First-principles data

dissociative ionization of gaseous YI₂(OH) to YI₂⁺ + OH + 2e⁻ by electron impact; B2GP-PLYP-D3(BJ)//ωB97X-D3(BJ) (remark: not checked against measurements); minimum energy thermochemically required for the reaction at 0 K 11.93 eV
densified glassy SiO₂, one NH3 molecule, single-cell bottleneck in a ring containing 10 silicon and 10 oxygen atoms, center-to-nearest-atom distance 1.52 Å in the pristine glass, closest approach 1.79 Å between H and O, evaluated at the transition state; r²SCAN+rVV10 (remark: the glass is a bond-switching model; one of the path's saddles is unconfirmed, so the barrier may be too low; a lower path may be missing); q_Bader(molecule) 0.04 e; maximum bond length in the molecule 1.024 Å; maximum displacement d_max of any glass atom 0.90 Å; distortion energy of the glass matrix 2.63 eV